We ran DFT-r2SCAN on the cobalt copper antimonide CoCuSb (space group P4/nmm) and found that its mean atomic volume is 15.6 Å3/atom.
When RaCe2FeS5 (space group I4/mcm) is calculated with DFT-r2SCAN, the mean atomic volume is 24.2 Å3/atom.
When the potassium thallium protactinium fluoride K2TlPaF8 (space group I-4m2) is calculated with r²SCAN shifted to the HSE06 gap, the refractive index n (λ → ∞) is 1.59, the ion-clamped dielectric constant is 2.54, the 589 nm refractive index is 1.62, the birefringence in the long-wavelength limit is 0.014, the birefringence at 589 nm is 0.018 and the constringence is 35.
We ran r²SCAN shifted to the HSE06 gap on the barium manganese rhodium oxide BaMnRhO6 (space group P312) and found that its calculated blueshift of the absorption onset from the bandgap is 0.23 eV, its photon energy hν at the 10 per micron onset of direct absorption is 1.42 eV, its 589 nm absorption coefficient due to k-conserving transitions is 43 per μm and its ideal solar cell efficiency for a 0.5 μm thick absorber with direct absorption only is 25.0 %.
We ran DFT-r2SCAN on TaFeRuGa intermetallic (space group F-43m) and found that its shear elastic modulus is 133 GPa, its elastic modulus is 340 GPa, its Poisson ratio (ν) is 0.27, its density is 12.4 g/cm³, its K is 250 GPa and its universal elastic anisotropy index is 0.03.
We ran DFT-r2SCAN on the calcium rhodium germanide Ca2Rh12Ge7 (space group P-6) and found that its calculated E_gap is 0.00 eV.
We ran r²SCAN+rVV10 on the yttrium rhodium telluride Y5Rh2Te2 (space group Cmce) and found that its magnetic moment is 0.11 Bohr magnetons per atom.
We ran r²SCAN+U on the strontium cobalt oxide Sr3Co2O7 (space group I4/mmm) and found that its real part ε_1 of the complex permittivity for 633 nm light is -1.6 and its ε″(633 nm) is 11.